Calculated properties

Calculations on the (010) surface of Ti2V3Si4 (P21/c) (9.6 Å film) with r2SCAN yield an electronic density of states near the Fermi level (within about 0.2 eV) of 0.629 states/eV per atom.
Calculations on monoclinic Ga2Ag3Sr (C2/m) with PBEsol (remark: without LO-TO splitting) yield a highest phonon wavenumber at q = 0 (without LO–TO splitting) of 232 1/cm.
Calculations on BaSnNb2O8 (C2/m) with HSE06 yield a calculated minimum direct energy gap of 6.114 eV.
With HSE06, we obtain for the (110) tetragonal TaHfC2 surface (P4/nmm) (11.3 Å thick) (remark: doubtful) an electronic density of states near the Fermi level (within about 0.2 eV) of 0.204 states/eV per atom.
With MACE-MPA-0 (machine-learned potential), we obtain for tetragonal In2MgSiO6 (I4/m) a formation energy of -2.10 eV atom⁻¹.
Calculations on the (100) tetragonal Sn2Ru surface (I4/mcm) (15.9 Å thick) with HSE06 yield a work function φ of 4.32 eV.
With LDA, we obtain for the (110) cubic CoIrGe2 surface (Fm-3m) (4.2 Å thick) a work function φ of 5.14 eV.
Calculations on the (100) tetragonal In3MgBa surface (I-4m2) (4.8 Å thick) with mTASK yield a work function φ of 2.70 eV.
Calculations on the (11-20) surface of CdZn3Se3Te (P3m1) (8.2 Å film) with HSE06 yield a calculated minimum direct energy gap of 2.508 eV.
Calculations on the (001) tetragonal CoCaF4 surface (I4_1/a) (5.5 Å thick) with PBEsol+DMFT yield a maximum dynamically screened moment of a d shell in the paramagnetic state of 2.933 Bohr magnetons and a maximum short-time (τ = 0) d-shell moment of 2.945 Bohr magnetons.
With MS-PBEl, we obtain for Cr substituting for Al in beta1-Cu3Al (Fm-3m) (1 in 8) an electronic density of states near the Fermi level (within about 0.4 eV) of 0.274 states/eV per atom, a DOS spin polarization near E_F of -0.62 %, a total magnetization of the cell of 3.999 Bohr magnetons and a largest local spin magnetic moment μ_spin of 3.556 Bohr magnetons.
Calculations on the point defect Cl_O in tetragonal Y2La2Ge2O (I4/mmm) (1 in every 5 substituted) with r2SCAN yield a lattice parameter a of 4.642 angstrom, a c of 16.30 angstrom, a ⟨d⟩ from the doped site to its 4 NNs of 2.502 angstrom and a relative change in volume per atom of 2.689 %.